First-principles data

Ru adatom on a pseudomorphic monolayer of Mo on Ru(0001) by RPBE (remark: not checked against measurements; the added element's arrangement is assumed) => minimum activation energy for surface diffusion by hopping 0.425 eV
SnCl₂ + SiH₄ → Sn(SiH₃)Cl + HCl (silylation, gas phase) by PBE0-D3(BJ)//ωB97X-D3(BJ) (remark: not checked against measurements; the saddle lies below the separated products) => Δ‡H at 298 K (singlet PES, referenced to separated reactants) 114.0 kJ/mol
P at the Ru(0001)/O-terminated α-quartz SiO₂(0001) coincidence interface, substituting on the most open Ru site, one solute atom per 0.82 nm², matched at 13:4 surface cells, rotated by 13.9°, SiO2 strained by -0.9% and -0.9% by r2SCAN meta-GGA (remark: not checked against measurements; an idealized interface, with no sites tried inside the SiO2) => E_seg relative to a substitutional site in bulk Ru (negative if bound) -1.60 eV
amorphous In-Zn-O with In:Zn = 1:1, In atom (bonded to 5 O; 2.46 Å from the defect) at an O vacancy holding one H (charge -1; as H on metal; the missing O was bonded to 3 In and 1 Zn; nearest metals In at 1.7 Å, In at 2.3 Å, In at 2.5 Å, In at 2.5 Å and Zn at 3.5 Å) by LAK on r2SCAN geometries (remark: such values missed their lab check, which had only other elements; a learned potential made the glass; it may ionize in a larger cell; metals trap two of the electrons, and in HSE06 such forms are almost never as stable as charge +1; the sign means little, as η is near 1) => ¹¹⁵In NQCC (C_Q) 157 MHz
diamond cubic Si (Fd-3m), Au on Si's site next to interstitial F, charge 0, spin 1, about Cs symmetry, nucleus: Au with 5 Si at 2.41 to 2.96 Å and 1 F at 2.50 Å, part of the defect, 2.41 Å from the atom with the most spin by r2SCAN on HSE06 geometries (remark: transition-metal guests' couplings missed their lab check; the ground state is unsure; the orbital term is left out, and may be large) => ¹⁹⁷Au isotropic hyperfine coupling constant -76.4 MHz, dipolar part T of the ¹⁹⁷Au hyperfine coupling (A∥ = a_iso + 2T) -7.65 MHz
InGaZnO₄ (amorphous, low density, 4.75 g/cm³), O atom (bonded to 1 In and 2 Ga; 3.97 Å from the defect) at interstitial H (charge -1; as a hydroxyl; nearest metals Zn at 2.6 Å, In at 2.8 Å, In at 2.8 Å, Zn at 2.9 Å and Zn at 3.1 Å) by LAK on r2SCAN geometries (remark: such values missed their lab check; a learned potential made the glass; it may ionize in a larger cell; metals trap two of the electrons, and in HSE06 such forms are almost never as stable as charge +1) => electric quadrupole coupling constant C_Q of the O-17 nucleus 4.96 MHz
amorphous InGaZnO_x (In/Ga/Zn molar ratio 1/3/6), O atom (bonded to 4 Zn; 3.33 Å from the defect) at interstitial H (charge +1; as a hydroxyl; nearest metals Zn at 2.4 Å, Zn at 2.5 Å, Zn at 2.5 Å, Zn at 2.6 Å and Ga at 2.8 Å) by LAK on r2SCAN geometries (remark: such values missed their lab check; a learned potential made the glass) => electric quadrupole coupling constant C_Q of the O-17 nucleus 1.72 MHz
C-covered RhAl(110) (CsCl structure type), 8.0 C atoms nm⁻², random deposition followed by annealing, mean of 2 samples, 100 Å² surface cell by r2SCAN + Boltzmann transport (remark: this method missed its lab check on pure metals; a wider cell would probably scatter more) => 1 − p, with p the Fuchs specularity parameter (0 for specular reflection) 0.658, Δρ·d per surface, thick-film limit, averaged over current directions 18.61 μΩ cm nm, (ρ − ρ_bulk)·d per surface of a thick film, current parallel to [001] 23.57 μΩ cm nm, (ρ − ρ_bulk)·d per surface of a thick film, current parallel to [11̄0] 13.67 μΩ cm nm
S substituting for N in free-standing single-layer h-BN by dielectric-dependent range-separated hybrid r2SCAN (remark: such values missed their lab check) => (0/+1) defect level above the top of the valence band 4.52 eV, (+1/0) transition level referenced to vacuum -3.33 eV, (-1/0) defect level above the top of the valence band 6.11 eV, (0/-1) transition level referenced to vacuum -1.74 eV
β-trisilicon tetranitride, pair made of C incorporated on the Si sublattice and an interstitial H atom, net spin 1 μB at charge 0 and 0 μB at charge -1, in a metastable form at charge 0 by DD-r2SCAN (remark: it has rearranged away from the named sites; one charge is never the lowest (negative U); such values missed their lab check) => emission bandwidth at 0 K for electron capture by a center of charge 0 0.71 eV, emission FWHM at 0 K for hole capture in charge state -1 0.67 eV
CH₃OH* → CH₃* + OH* on the Si-terminated (101̄1) surface of hexagonal MoSi₂ by RPBE//rev-vdW-DF2 (remark: not checked against measurements) => reaction energy relative to isolated adsorbed species, without coadsorbate interactions -1.62 eV
polar dissociation of an isolated TeOF molecule to TeF⁺ and O⁻ by electron impact by PBE0-D3(BJ)//ωB97X-D3(BJ) (remark: not checked against measurements) => 0 K thermochemical limit for the reaction 11.64 eV
OH-terminated SiO₂(101) (α-cristobalite, single silanols, 4.9 OH nm⁻²), etch step (*O)3Si(OCH3) + H2O(g) → (*O)3Si(OH) + CH3OH(g) (H2O replacing OCH3), 1.63 nm² cell by r2SCAN+rVV10 => Si-O distance at the transition state (a bond that the reaction forms) 1.90 Å, O-H distance at the transition state (a bond that the reaction forms) 1.12 Å, oxygen–hydrogen separation in the transition state for the bond that breaks 1.30 Å, silicon–oxygen separation in the transition state for the bond that breaks 1.79 Å, lower limit of the transition-state imaginary vibrational frequency 814 cm-1
3-layer stack of MoSi2N4 in AbBcBbA BaAcAaB AbBcBbA stacking, sites lettered from the bottom, anions in capitals by rev-vdW-DF2 with spin-orbit coupling (remark: not checked against measurements) => calculated bandgap 1.67 eV
amorphous InGaZnO_x (In/Ga/Zn molar ratio 3/1/1), O atom (bonded to 1 In, 1 Ga and 1 Zn; 2.96 Å from the defect) at interstitial H (charge -1; as a hydroxyl; nearest metals Zn at 2.5 Å, Ga at 2.5 Å, Zn at 2.5 Å, In at 2.6 Å and In at 2.8 Å) by r2SCAN meta-GGA (remark: not checked against measurements; a learned potential made the glass; it may ionize in a larger cell; metals trap two of the electrons, and in HSE06 such forms are almost never as stable as charge +1; includes a lasting rearrangement of the glass; without the cell's charged background, about 0.2 eV higher per unit of positive charge; with the core hole its sign may differ) => initial-state O 1s core-level binding energy shift relative to the O average in the defect-free film 0.24 eV, initial-state O 1s core-level shift (CLS) from the same atom's binding energy in the pristine structure 0.14 eV
amorphous Al2O3 with 7.2 OH per nm², O atom (bonded to H and S; donating an H bond to O) of intact adsorbed MeSO3H, coverage 0.90 per nm² by HSE06 ΔSCF on r2SCAN+rVV10 geometries (remark: its lab check passed, but had no case like this; one small patch, and a learned potential made the glass; the surface is metastable, as it has a lower form; at best metastable, as a reacted form is lower) => O 1s core-level binding energy (CLBE, from the surface's pre-adsorption vacuum level, aligned to one measured peak) 538.65 eV, O 1s core-level shift with respect to the substrate line 2.66 eV
Ir(EtCp)(cod) adsorbed on Ir(111) precovered with 7.4 O per nm², 1.61 nm² cell, cod: 1,5-cyclooctadiene by optB88-vdW//rev-vdW-DF2 (remark: the same calculation in rev-vdW-DF2 missed its lab check on clean surfaces; includes a transfer of charge that depends on the cell, and is probably overstated) => adsorption energy E_ads (negative = bound) -1.62 eV
surface reaction cyclo[CH(SiI₃)CHCHCHCH](ads) → Cp(ads) + SiI₃(ads) on δ-Ni₂Si(100) with Ni termination (b < a < c setting) by RPBE//rev-vdW-DF2 => reaction barrier measured from the adsorbed reactant 0.53 eV, transition-state energy relative to the gas-phase reactant -0.10 eV
CH₃CH(CH₃)CH₃ adsorbed on the Hf/N termination of HfN(100) by detailed balance with unit sticking on optB88-vdW//rev-vdW-DF2 (remark: the same calculation in rev-vdW-DF2 missed its lab check on binding energies; the program warned about an electronic state) => log10 of the thermal desorption rate constant k_des in s⁻¹ at 200 °C 10.5, log10 of the thermal desorption rate constant k_des in s⁻¹ at 300 °C 11.3, log10 of the thermal desorption rate constant k_des in s⁻¹ at 400 °C 11.9
AlOs (Pm3̄m, #221), N at a vacancy trap on the Os sublattice, N next to 2 Al and 3 Os, including the vacancy's formation, N taken from NH3 with release of H2, removed Os referred to the pure element by r2SCAN meta-GGA (remark: not checked against measurements) => solution energy E_sol excluding zero-point energy 2.89 eV, zero-point-corrected energy of solution ΔE_sol 2.48 eV
the gas-phase reaction SnCl3(NiPr2) → SnHCl3 + iPrN=CMe2 by ωB97M(2)//PBE0-D3(BJ) (remark: not checked against measurements) => ΔH‡ (298 K), one step 210.2 kJ/mol
gallium mononitride, Ge incorporated on the N sublattice, charge 0, spin 1/2, about C1 symmetry, nucleus: Ga with 4 N at 1.93 to 1.95 Å, 5.0 Å from the atom with the most spin by r2SCAN on HSE06 geometries => ⁶⁹Ga nuclear quadrupole coupling eQV_zz/h -6.79 MHz, spin density integrated over the atom's Voronoi cell 0.007 electrons
solid Sn(C4H9)2(C4H6S2) (C4H9 has SMILES [CH2-]CCC, C4H6S2 has SMILES CC([S-])=C(C)[S-]), molecular crystal, space group P-1, 4 formula units per primitive cell by PBE0-D4//rev-vdW-DF2 (remark: the same calculation in rev-vdW-DF2 missed its lab check on differences between like compounds) => energy of sublimation in the static-lattice approximation 122.8 kJ/mol, approximate solid-to-gas enthalpy change at 298 K (static energy change − 2RT) 117.8 kJ/mol, ΔE_disp (D4 part of the static sublimation energy) 127.3 kJ/mol
amorphous In-Ga-Zn oxide (In:Ga:Zn = 2:1:1), O atom (bonded to 2 In and 1 Ga at 1.88 to 2.20 Å), defect-free, quenched sample 1 by LAK on r2SCAN geometries (remark: such values missed their lab check; a learned potential made the glass) => electric quadrupole coupling constant C_Q of the O-17 nucleus 4.85 MHz
the reaction SiH2I* → SiHI* + H* on Si-terminated tetragonal WSi2(112) by rev-vdW-DF2 (remark: this method missed its lab check) => reaction barrier measured from the adsorbed reactant 0.46 eV
cobalt solute at the Σ11[11̄0](332) symmetrical tilt grain boundary in face-centered cubic copper, substituting for Cu 0.7 Å from the boundary plane, one solute atom per 1.20 nm² by r2SCAN meta-GGA (remark: this method missed its lab check) => E_seg relative to a substitutional site in bulk Cu (negative if bound) 0.01 eV
the aqueous cleavage of the Al-O bond of Al(OH)2(H2O)-OSi(OH)3 (a cluster model of a silicate of Al) by NH3, 3 further explicit waters, etchant at 1 mol/L, a path on which the metal first binds the new group by r2SCAN-D4/SMD//B3LYP-D4 (remark: this method missed its lab check; includes the metal's uptake of water; the metal may hold too few waters; forms with a further bridge, which can be much lower, were left out) => G(product complex) − G(separated reactants) at 25 °C -4.8 kJ/mol
gaseous GeHFCl2⁺, doublet, cation of: dichlorofluorogermane by ωB97X-D3(BJ) => zero-point vibrational energy 0.354 eV, minimum harmonic frequency ω_min 152 cm-1, maximum harmonic vibrational wavenumber 2310 cm-1
gas-phase dissociative ionization e⁻ + Ta(NtBu)H3 → TaH3 + NtBu⁺ (rearranged) + 2 e⁻ by B2GP-PLYP-D3(BJ)//ωB97X-D3(BJ) (remark: not checked against measurements) => 0 K thermochemical limit for the reaction 13.00 eV
monoclinic zirconium(IV) oxide, interstitial C atom, charge +2, C1 symmetry, local vibrational mode: the 2nd highest of 3, an asymmetric O-C-O stretch by RPBE at r2SCAN's lattice (remark: its lab check passed, but had no case like this) => harmonic vibrational frequency 1143 cm-1
SiF₃I surface species on a Mo₃Si(110) slab with silicon termination by rev-vdW-DF2 (remark: this method missed its lab check) => adsorption energy E_ads (negative = bound) -0.49 eV, E_f (vs. HF(g), SiH₄(g), HI(g), H₂(g)) -4.92 eV
the gas-phase ion-pair formation e⁻ + ZnHCl → ZnCl⁺ + H⁻ + e⁻ by B2GP-PLYP-D3(BJ)//ωB97X-D3(BJ) (remark: not checked against measurements) => 0 K thermochemical limit for the reaction 11.70 eV